{"formula": "cubic Cu3PSe4", "sg": "#215", "xc": "TM", "average DOS within approximately ±0.2 eV of the Fermi level [states/eV per atom]": 0.309}
{"formula": "Mg2RuPtCu4", "sg": "I4/mmm", "xc": "MS-B86bl", "average DOS within approximately ±0.2 eV of the Fermi level [states/eV per atom]": 0.389, "spin polarisation near the Fermi level [%]": -7.26, "largest single-site spin moment (m_max) [μB]": 0.802}
{"formula": "cubic NiPRh", "sg": "#216", "xc": "HSE", "average DOS within approximately ±0.2 eV of the Fermi level [states/eV per atom]": 0.351, "⟨v_F⟩ [10⁵ m/s]": 6.099}
{"formula": "tetragonal Al6CuLa", "sg": "#123", "xc": "LDA", "average DOS within approximately ±0.2 eV of the Fermi level [states/eV per atom]": 0.270}
{"formula": "tetragonal NbRh", "sg": "#123", "case": "+0.8% equibiaxial strain in (100)", "xc": "LDA", "average DOS within approximately ±0.2 eV of the Fermi level [states/eV per atom]": 0.811, "⟨v_F⟩ [10⁵ m/s]": 6.202, "strain energy [meV/atom]": 2.817, "mean in-plane stress σ_∥ (positive = tensile) [GPa]": 3.749}
{"formula": "HfRhCuSn", "sg": "F-43m", "xc": "r²SCAN-L", "average DOS within approximately ±0.2 eV of the Fermi level [states/eV per atom]": 0.299, "⟨v_F⟩ [10⁵ m/s]": 3.020}
{"formula": "A15 AuTa3", "sg": "#223", "case": "+1% [001] uniaxial strain, lateral dimensions fixed", "xc": "HSE12s", "average DOS within approximately ±0.2 eV of the Fermi level [states/eV per atom]": 1.123, "strain energy [meV/atom]": 2.176, "uniaxial stress (tension positive) [GPa]": 4.091}
{"formula": "NiCo2Al3", "sg": "P4/mmm", "xc": "AM05", "average DOS within approximately ±0.2 eV of the Fermi level [states/eV per atom]": 0.618}
{"formula": "Ti2Pb", "sg": "Cmcm", "xc": "r²SCAN+SOC", "average DOS within approximately ±0.2 eV of the Fermi level [states/eV per atom]": 1.158}
{"formula": "tetragonal La2Mg3Sr", "sg": "#123", "xc": "sX-LDA", "average DOS within approximately ±0.2 eV of the Fermi level [states/eV per atom]": 0.923}
{"formula": "tetragonal CoNPdPt2", "sg": "#123", "xc": "WC", "average DOS within approximately ±0.2 eV of the Fermi level [states/eV per atom]": 1.298, "spin polarisation near the Fermi level [%]": -41.75, "largest single-site spin moment (m_max) [μB]": 1.585}
{"formula": "orthorhombic AgAl3", "sg": "#47", "case": "keeping the NiAl3 lattice", "xc": "GGA-PBEsol", "average DOS within approximately ±0.2 eV of the Fermi level [states/eV per atom]": 0.347}
{"formula": "Au2Zn3", "sg": "R-3m", "xc": "GGA-PBEsol", "average DOS within approximately ±0.2 eV of the Fermi level [states/eV per atom]": 0.211}
{"formula": "tetragonal FeNiPt", "sg": "#107", "xc": "MS1", "average DOS within approximately ±0.2 eV of the Fermi level [states/eV per atom]": 0.605, "⟨v_F⟩ [10⁵ m/s]": 5.157, "spin polarisation near the Fermi level [%]": -41.90, "largest single-site spin moment (m_max) [μB]": 3.053}
{"formula": "cubic NW", "sg": "#221", "case": "-2% equibiaxial strain in (001)", "xc": "r²SCAN", "average DOS within approximately ±0.2 eV of the Fermi level [states/eV per atom]": 0.253, "intraband plasma frequency ω_p (isotropic average) [eV]": 5.697, "unscreened plasma energy in the basal plane [eV]": 5.707, "bare c-axis plasma frequency ω_p,c [eV]": 5.676, "(ρλ)_avg over directions [10⁻¹⁶ Ω m²]": 11.38, "product of resistivity and electron mean free path in the ab plane [10⁻¹⁶ Ω m²]": 11.26}
{"formula": "cubic PdPtScZn", "sg": "#216", "xc": "MS1", "average DOS within approximately ±0.2 eV of the Fermi level [states/eV per atom]": 0.468, "⟨v_F⟩ [10⁵ m/s]": 6.526}